Calculations on InGa6As7 (R3m) (+1.6% biaxial strain in the (11-20) plane, other dimensions held) with DFT (PBEsol) yield an energy relative to the unstrained cell of 5.501 meV/atom and a mean in-plane stress, positive in tension of 2.396 GPa. Calculations on tetragonal ZrHfGe2O8 (#82) (+1.5% biaxial strain in the (100) plane) with SevenNet-l3i5 (machine-learned potential) yield an energy relative to the unstrained cell of 4.867 meV/atom and a mean in-plane stress, positive in tension of 4.797 GPa. With rev-vdW-DF2, we obtain for triclinic W2NCl8 (#2) (-1% biaxial strain in the (001) plane) an energy relative to the unstrained cell of 0.676 meV/atom and a mean in-plane stress, positive in tension of -0.250 GPa. Calculations on 8H-silicon carbide (+3% biaxial strain in the (10-10) plane) with PET-OMat-S (machine-learned potential) yield an energy relative to the unstrained cell of 28.96 meV/atom and a mean in-plane stress, positive in tension of 14.01 GPa. With SevenNet-0 (machine-learned potential), we obtain for trigonal CuPdCo (#164) (+1.5% biaxial strain in the (0001) plane) an energy relative to the unstrained cell of 5.053 meV/atom and a mean in-plane stress, positive in tension of 3.909 GPa. Calculations on Rb5CuSe3 (P-62m) (+2% biaxial strain in the (11-20) plane) with r2SCAN meta-GGA yield an energy relative to the unstrained cell of 1.648 meV/atom and a mean in-plane stress, positive in tension of 0.322 GPa. Calculations on monoclinic strontium dialuminate (SrAl4O7) (#15) (-2.4% uniaxial strain along [100]) with DFT (PBEsol) yield an energy relative to the unstrained cell of 3.346 meV/atom and a uniaxial stress, positive in tension of -3.205 GPa. With PET-OMat-S (machine-learned potential), we obtain for triclinic tetrasodium orthosilicate (Na4SiO4) (#2) (-1% uniaxial strain along [010]) an energy relative to the unstrained cell of 0.381 meV/atom and a uniaxial stress, positive in tension of -0.882 GPa. With DFT (PBE), we obtain for Al3PN2 (Cmc21) (-4.5% uniaxial strain along [001]) an energy relative to the unstrained cell of 18.41 meV/atom and a uniaxial stress, positive in tension of -9.458 GPa. With Stillinger-Weber (force field), we obtain for β-gallium(III) nitride (+1.5% uniaxial strain along [111]) an energy relative to the unstrained cell of 2.477 meV/atom and a uniaxial stress, positive in tension of 4.634 GPa. With GFN1-xTB (tight binding), we obtain for monoclinic Al2Ga4PAs5 (#8) (+3% biaxial strain in the (100) plane) an energy relative to the unstrained cell of 14.82 meV/atom and a mean in-plane stress, positive in tension of 3.327 GPa. Calculations on monoclinic GeSi2 (#8) (-0.8% uniaxial strain along [010]) with Tersoff (force field) yield an energy relative to the unstrained cell of 0.565 meV/atom and a uniaxial stress, positive in tension of -0.967 GPa. With MACE-MPA-0 (machine-learned potential), we obtain for SnGe2O6 (C2) (+2% biaxial strain in the (010) plane, other dimensions held) an energy relative to the unstrained cell of 2.627 meV/atom and a mean in-plane stress, positive in tension of 1.291 GPa. With MACE-MPA-0 (machine-learned potential), we obtain for rhombohedral PdCo (#166) (+1.5% biaxial strain in the (10-10) plane, other dimensions held) an energy relative to the unstrained cell of 7.559 meV/atom and a mean in-plane stress, positive in tension of 5.746 GPa. With PET-OMAD-S (machine-learned potential), we obtain for tetragonal SrLi4Se2Br2 (#123) (+1.5% uniaxial strain along [110], other dimensions held) an energy relative to the unstrained cell of 0.771 meV/atom and a uniaxial stress, positive in tension of 0.653 GPa. Calculations on rhombohedral SnSiGe2 (#166) (+2.25% biaxial strain in the (0001) plane) with GFN1-xTB (tight binding) yield an energy relative to the unstrained cell of 7.866 meV/atom and a mean in-plane stress, positive in tension of 2.078 GPa. Calculations on cubic Ti2MnO4 (#227) (+3% uniaxial strain along [001]) with PET-OMat-S (machine-learned potential) yield an energy relative to the unstrained cell of 1.979 meV/atom and a uniaxial stress, positive in tension of 2.334 GPa. Calculations on HfTiO4 (C2/m) (-1.5% uniaxial strain along [010]) with SevenNet-0 (machine-learned potential) yield an energy relative to the unstrained cell of 2.006 meV/atom and a uniaxial stress, positive in tension of -3.278 GPa. Calculations on orthorhombic lead metastannate (PbSnO3) (#38) (+2.25% biaxial strain in the (010) plane, other dimensions held) with DFT (PBE) yield an energy relative to the unstrained cell of 11.06 meV/atom and a mean in-plane stress, positive in tension of 5.417 GPa. With PBEsol+D3(BJ), we obtain for rock-salt NaBr (Fm-3m) (+3% uniaxial strain along [001], other dimensions held) an energy relative to the unstrained cell of 3.508 meV/atom and a uniaxial stress, positive in tension of 1.442 GPa. Calculations on rhombohedral InScY6N8 (#166) (-2% biaxial strain in the (10-10) plane) with PET-OMat-S (machine-learned potential) yield an energy relative to the unstrained cell of 12.63 meV/atom and a mean in-plane stress, positive in tension of -7.409 GPa. With DFT-LDA, we obtain for HfO2 (P42/nmc) (+3% uniaxial strain along [100]) an energy relative to the unstrained cell of 7.550 meV/atom and a uniaxial stress, positive in tension of 7.819 GPa. With MACE-MPA-0+D3(BJ) (machine-learned potential), we obtain for zinc-blende aluminium phosphide (-1.5% uniaxial strain along [001]) an energy relative to the unstrained cell of 0.970 meV/atom and a uniaxial stress, positive in tension of -1.010 GPa. Calculations on cubic tin(IV) sulfide (SnS2) (#227) (-0.5% biaxial strain in the (001) plane) with DFT (PBE) yield an energy relative to the unstrained cell of 0.254 meV/atom and a mean in-plane stress, positive in tension of -0.326 GPa.